Compound; Symmetry; System; Functional; Remark; Result
YOCl; P4/nmm; Se substituting for Cl, under -1.5% of biaxial strain in the (001) plane, 1 in 8; DFT-LDA; doubtful: it includes the strain energy of another functional's geometry; substitution energy 3.5 eV
C₄Ge₅Si₃; Pm; -; GFN1-xTB (tight binding); -; mean density of states in a window of roughly ±0.4 eV centred on E_F 0.065 states/eV per atom